antifluorite Li2Te, under uniaxial strain of +1.2% in the [111] direction by PBEsol => hole mass (harmonic mean over directions) 0.452 m_e, shear modulus (Hill average) 18.63 GPa, Young's modulus (Hill average) 45.26 GPa, energy relative to the unstrained cell 0.509 meV/atom, uniaxial stress, positive in tension 0.610 GPa
Tc (Fm-3m) by r2SCAN => density of states within about 0.2 eV of the Fermi level 1.035 states/eV per atom, mean Fermi velocity 7.141 10⁵ m/s
LiAu5 (F-43m) by PET-OMat-S (machine-learned potential) (remark: without LO-TO splitting) => highest zone-center phonon frequency 224 cm-1
TiMo (Pm-3m) by PBEsol (remark: without LO-TO splitting) => highest zone-center phonon frequency 249 cm-1